Computed values

Task: estimate the RPBE//r²SCAN+rVV10 result for the reaction O-GeH3* + O3 → O-GeH2(OOOH)* (oxidant's insertion; following O-H* + Ge2H6 → O-GeH3* + GeH4; the grafted Ge is bonded to one O of the surface; GeH3 = germyl) on α-cristobalite SiO2(101) with 4.9 single silanols per nm² (1.63 nm² cell) (remark: not checked against measurements).
Answer: precursor-state adsorption energy before reaction (negative = bound) 0.05 eV, reaction energy relative to the separated reactants -2.23 eV and ΔE_rxn from the separated reactants to the product, at the most favourable site found -2.45 eV